V_O + NH complex near the a-SiO2/a-InGaZnO4 interface, a-SiO2 side of interface 1, d = 5.6 Å by r²SCAN (remark: one site in one model; not checked against measurements) => reaction energy of passivation referenced to N2 and H2 molecules (exothermic < 0), Fermi level at amorphous InGaZnO4 mid-gap 0.60 eV, passivation energy, NH3 in and H2 out, exothermic < 0, Fermi level at amorphous InGaZnO4 mid-gap 1.59 eV